Task: estimate the linear response in r2SCAN result for In3Se4 [R-3m, #166].
Answer: electron-phonon coupling λ 0.71

Task: estimate the r2SCAN+rVV10 result for Al2MgSiP4 [I-42m, #121] (temperature: 800).
Answer: lattice thermal conductivity in its best direction at 800 K by the Boltzmann equation in r2SCAN 13.35 W/(m K), mean lattice thermal conductivity with one isotope of each element at 800 K by the Boltzmann equation in r2SCAN 13.35 W/(m K), share of the heat-carrying phonons' scattering that is by four-phonon collisions at 800 K by the Boltzmann equation in r2SCAN 17.5 %, free path beyond which half of the heat is carried at 800 K by the Boltzmann equation in r2SCAN 65.8 nm, lattice thermal conductivity along a at 800 K by the Boltzmann equation in r2SCAN 13.35 W/(m K) and lattice thermal conductivity along b at 800 K by the Boltzmann equation in r2SCAN 13.35 W/(m K)

Q: What does DD-r2SCANH with spin-orbit coupling give for RuSi2Se2 [P21/c, #14]?
A: The calculated band gap is 1.15 eV.

Q: What does r2SCAN+rVV10 give for the (2-1-13) surface of ordered NaSn0.5Ge0.5I1.5Br1.5 [R3, #146]?
A: The surface energy is 0.21 J/m².

Task: estimate the DFT-r2SCAN result for the (001) surface of ZrYO3 [C2, #5].
Answer: surface energy 1.18 J/m²

Q: What does DFT-r2SCAN give for MgTm5CaS8 [Immm, #71]?
A: The volume is 21.0 Å³ per atom.

Q: What does DFT-r2SCAN give for Ta2H3 [Pn-3m, #224]?
A: The density is 13.74 g/cm³, the cohesive energy is 4.69 eV/atom and the states at Fermi level is 0.303 per eV per atom.

Task: estimate the DFT-HSE06 result for WGd2O6 [P212121, #19] (remark: without scattering by spins).
Answer: lattice thermal conductivity along a at 300 K by the Boltzmann equation in HSE06 2.95 W/(m K), lattice thermal conductivity along b at 300 K by the Boltzmann equation in HSE06 3.01 W/(m K), lattice thermal conductivity along c at 300 K by the Boltzmann equation in HSE06 3.01 W/(m K), mean lattice thermal conductivity with one isotope of each element at 300 K by the Boltzmann equation in HSE06 3.00 W/(m K) and lattice thermal conductivity in its best direction at 300 K by the Boltzmann equation in HSE06 3.01 W/(m K)

Q: What does r2SCAN, for the best-conducting or the mean polarisation give for W2FeO6 [Immm, #71] (wavelength: 633, thickness: 10)?
A: The energy of the lowest plasmon for the best-conducting or the mean polarisation is 2.22 eV.

Task: estimate the DFT-r2SCAN result for MoAc2SrO6 [P21/c, #14].
Answer: density 7.81 g/cm³, energy above competing phases 72 meV/atom and cohesive energy 6.20 eV/atom

Task: estimate the r2SCAN+rVV10 result for full-Heusler SnTiRu2 (temperature: 300).
Answer: lattice thermal conductivity along c at 300 K by the Boltzmann equation in r2SCAN 21.08 W/(m K) and rise in the lattice thermal conductivity in r2SCAN with dispersion forces at 300 K with one isotope of each element 23.8 %

Q: What does Boltzmann equation in PET-MAD, on a structure that the potential relaxed and DFT didn't give for Ga2MgGeN4 [I-42m, #121] (temperature: 300)?
A: The mean lattice thermal conductivity at 300 K by the Boltzmann equation in a learned potential is 86.82 W/(m K), the lattice thermal conductivity in its best direction at 300 K by the Boltzmann equation in a learned potential is 87.41 W/(m K), the lattice thermal conductivity in its worst direction at 300 K by the Boltzmann equation in a learned potential is 85.64 W/(m K), the ratio of the best direction's lattice thermal conductivity to the worst's at 300 K by the Boltzmann equation in a learned potential is 1.02, the mean lattice thermal conductivity with one isotope of each element at 300 K by the Boltzmann equation in a learned potential is 94.63 W/(m K) and the mean width of the phonons, as a share of their frequency, at 300 K by the Boltzmann equation in a learned potential is 0.39 %.

Task: estimate the DFT-HSE06 result for Cd2TeS [R3m].
Answer: calculated band gap 0.88 eV

Task: estimate the DFT-r2SCAN result for DyTaB4 [P6/mmm].
Answer: density 10.40 g/cm³, energy above competing phases -67 meV/atom and states at Fermi level 0.14 per eV per atom

Q: What does strained cells' stresses (r2SCAN) give for TaCu3Se2S2 [Cmm2, #35] (temperature: 600, bands: hse06, carriers: holes, doping: 19)?
A: The longitudinal modulus, as AMSET was given it is 75 GPa.

Task: estimate the DFT-r2SCAN result for InIr2P [Pmmn, #59].
Answer: shear modulus 77 GPa and Young's modulus 204 GPa